HfO2(001) (monoclinic, fluorinated, bridging F: 7.6 nm⁻²), F atom (bonded to Cl, and to Hf of the surface) of intact adsorbed ClF3, coverage 0.95 per nm²
functional: r2SCAN ΔSCF on r2SCAN+rVV10 geometries
remark: not checked against measurements; one of several forms of this termination; the surface is metastable, as it has a lower form; at best metastable, as a reacted form is lower; less sure, as electrons probably drifted into a level that the hole pulls down
F 1s core-electron binding energy shift (ΔCEBE) from F attached to Cl by a bond of 1.71 Å in gaseous ClF3: -0.75 eV
final-state (screening) part of the F 1s shift (relative to F bonded to Cl in gaseous ClF3, 1.71 Å from its heavy neighbour): -1.68 eV

rearranged form of amorphous Al2O3 with F, one impact of a neutral 25 eV Ar atom, incident along the normal, aimed at a point 0.1 Å from the highest atom, which is F, on a line that passes 0.07 Å from F 1.3 Å above the top and 0.98 Å from Al at the top, slab at 0 K, at the moment of the greatest force on the projectile
functional: RPBE on r2SCAN geometries
remark: not checked against measurements; one trajectory, not a mean; a learned potential made the glass
potential energy U, with U = 0 for the slab at rest and the projectile infinitely far away: 10.33 eV